Within HISS, a palladium-on-hafnium substitution in m-hafnia (net magnetization 1 μB (q = +1), 0 μB (q = 0)) (remark: the host also self-traps holes; such barriers missed their lab check, and real ones can be far lower) is found to have a classical activation energy for hole capture at charge 0, from the CC diagram of 0.00 eV and a non-radiative hole-capture barrier by Marcus theory, starting from charge state 0 of 0.00 eV.

Within transition-state theory on optB88-vdW//r²SCAN+rVV10, bis(cyclopentadienyl)cobalt adsorbed on a full inhibitor layer of (dimethylamino)trimethylsilane (bound by SiMe3(NMe2) + H* → SiC3H9* + C2H7N; 2.8 per nm²), less one molecule per cell, on amorphous SiO2 with 4.1 OH per nm² (1.45 nm² cell, gas at 10 Pa) (remark: not checked against measurements; one patch of a glass that a learned potential made; the slab has a lower form; with estimated vibrations) is found to have a log₁₀ of the equilibrium fractional surface coverage of the undissociated molecule at 250 °C, reactions excluded of -4.0.